Simulation summary

Compound  Symmetry  Case  Theory  DOS near EF (about ±0.2 eV) [states/eV per atom]
MgLaSn  P4/nmm  (100) surface, 9.2 Å film  DFT-r2SCAN  0.734